Calculations on BiNdBa<sub>2</sub>O<sub>6</sub> [C2/m, no. 12] with DFT (r2SCAN) yield a maximum Brillouin figure of merit n⁷p²/(ρv) of 32.1 10⁻⁹ m² s/kg, an orientation-averaged dn/dp of -1.86 10⁻³ per GPa, a max. stress optical coefficient (SOC) of 19.72 per TPa and a max. AOFM for longitudinal acoustic waves of 1.14 10⁻¹⁵ s³/kg.